crystal; symmetry; system; theory; remark; surface energy σ [J m-2]
Rb2AuCuTe2; C2/m; (100) surface, 8.0 Å film; revTPSS; doubtful: it includes the strain energy of another functional's geometry; 0.05
orthorhombic Y2ScAu(010) surface; Imm2; d_slab = 5.1 Å; PET-OMAD-S (machine-learned potential); -; 0.83
tetragonal Pb3SnSe3Te(110) surface; P4mm; d_slab = 9.4 Å; HISS; doubtful: it includes the strain energy of another functional's geometry; 0.22
hexagonal HfAuAl(11-20) surface; P-6m2; d_slab = 4.4 Å; HSE06; doubtful: it includes the strain energy of another functional's geometry; 1.70
rhombohedral Sc4Ag2CuAl(11-20) surface; R-3m; d_slab = 7.1 Å; PBEsol; -; 1.36
trigonal Sc3Pd2Cu(10-10) surface; P-3m1; d_slab = 11.9 Å; HSE06; doubtful: it includes the strain energy of another functional's geometry; 1.44
NaAcPo2; R-3m; (11-20) surface, 12.0 Å film; HSEsol; doubtful: it includes the strain energy of another functional's geometry; 0.56
orthorhombic Sr2GeO4(010) surface; Fddd; d_slab = 7.8 Å; r2SCAN; -; 1.10
BaVAs2O8; C2/m; (100) surface, 12.3 Å film; r2SCAN; -; 0.74
stannite CuZn2InS4; I-42m; (100) surface, 5.4 Å film; HISS; doubtful: it includes the strain energy of another functional's geometry; 1.73
orthorhombic InAl2AsSb2(010) surface; Imm2; d_slab = 12.9 Å; HISS+SOC; doubtful: it includes the strain energy of another functional's geometry; 0.66
trigonal InAl3PAs3(11-20) surface; P3m1; d_slab = 10.1 Å; N12; doubtful: it includes the strain energy of another functional's geometry; 0.53
monoclinic MgNi6In5(100) surface; C2/m; d_slab = 13.1 Å; HSE06; doubtful: it includes the strain energy of another functional's geometry; 1.16
Y2SiSe; R-3m; (10-10) surface, 4.7 Å film; r²SCAN+D3(BJ); -; 1.36
orthorhombic Sr2Pd2Ga(100) surface; Immm; d_slab = 4.3 Å; PBEsol; -; 0.76
tetragonal CaRhNiSi2(100) surface; I-4m2; d_slab = 7.9 Å; MACE-MPA-0 (machine-learned potential); -; 1.27
BaInP; Pnma; (100) surface, 11.4 Å film; r2SCAN; -; 0.81
CoNi; C2/m; (001) surface, 3.8 Å film; r2SCAN; doubtful: it includes the strain energy of another functional's geometry; 2.34
Pb4CdS5; I4/m; (001) surface, 8.8 Å film; r²SCAN+SOC; -; 0.26
orthorhombic Ga5N2P3(100) surface; Imm2; d_slab = 5.4 Å; HSE06; -; 0.88
monoclinic PdNiGe2(010) surface; P2_1/m; d_slab = 5.3 Å; HISS; doubtful: it includes the strain energy of another functional's geometry; 1.31
tetragonal TaRu5Si4(110) surface; P4/mmm; d_slab = 4.1 Å; PBEsol; -; 2.33
NaGaSi; P63/mmc; (11-20) surface, 4.1 Å film; PBEsol; -; 0.85
tetragonal MoPt4(110) surface; I4/mmm; d_slab = 3.9 Å; HSE06; doubtful: it includes the strain energy of another functional's geometry; 2.35
RbKCaH4; I4mm; (100) surface, 11.0 Å film; HSE12s; doubtful: it includes the strain energy of another functional's geometry; 0.28
trigonal PbSn2Se2Te(11-20) surface; P3m1; d_slab = 6.5 Å; r2SCAN; -; 0.36
monoclinic Y6CSe3S2(010) surface; C2/m; d_slab = 17.4 Å; PET-OMat-S (machine-learned potential); -; 0.73
tetragonal RuIr4(100) surface; I4/m; d_slab = 6.0 Å; r2SCAN; -; 3.57
rhombohedral Pb3Sn2Se2Te3(11-20) surface; R3m; d_slab = 6.6 Å; HSE06; -; 0.36
Ti4SiC2As; P-6m2; (11-20) surface, 7.7 Å film; r2SCAN; -; 2.19
hexagonal V2CrB6(10-10) surface; P6/mmm; d_slab = 4.4 Å; PBEsol; -; 3.51
Ni4Zn3Ge; I4/mmm; (100) surface, 3.8 Å film; MACE-MPA-0 (machine-learned potential); -; 1.28